First-principles data

LaCd2 in P6/mmm
functional: linear response in r²SCAN
EPC constant λ: 0.91

CaPb3 in Pm-3m
functional: linear response in PBEsol
EPC constant λ: 0.39

YRh3B2 in P6/mmm
functional: linear response in PBEsol
EPC constant λ: 0.63

CaRuSi in P4/nmm
functional: linear response in PBEsol
EPC constant λ: 0.20

ThRh2Ge2 in I4/mmm
functional: linear response in r²SCAN
EPC constant λ: 0.49

Ra5Ba in Cmmm
functional: linear response in PBEsol
EPC constant λ: 0.26

MoBeB in P-6m2
functional: linear response in PBEsol
EPC constant λ: 0.27

LiIrIn2 in Fm-3m
functional: linear response in PBEsol
EPC constant λ: 0.38

Mg2IrH2 in Cmmm
functional: linear response in r²SCAN
EPC constant λ: 0.32

CaCoSi in P4/nmm
functional: linear response in PBEsol
EPC constant λ: 0.34

YPdSi3 in I4mm
functional: linear response in PBEsol
EPC constant λ: 0.70

Ti2B2N in R-3m
functional: linear response in PBEsol
EPC constant λ: 0.60

Pd6SiAs2 in P-62m
functional: linear response in PBEsol
EPC constant λ: 0.46

LiCoSi in P4/nmm
functional: linear response in PBEsol
EPC constant λ: 0.18

BaCu2Ga in R-3m
functional: linear response in PBEsol
EPC constant λ: 0.55

SrAg2Si2 in I4/mmm
functional: linear response in PBEsol
EPC constant λ: 0.23

CaAu2 in Imma
functional: linear response in PBEsol
EPC constant λ: 0.27

ordered K0.5Na0.5 in P6_3/mmc
functional: linear response in PBEsol
EPC constant λ: 0.22

LaPdSn in P-62m
functional: linear response in PBEsol
EPC constant λ: 0.16

C15 NaAu2
functional: linear response in PBEsol
EPC constant λ: 0.24

AuPbBi in I4mm
functional: linear response in PBEsol
EPC constant λ: 1.27

V6OsPd in Pm-3
functional: linear response in PBEsol
EPC constant λ: 0.30

ordered CuSe0.5S0.5 in P3m1
functional: linear response in PBEsol
EPC constant λ: 0.62

ThGa2 in I41/amd
functional: linear response in PBEsol
EPC constant λ: 0.07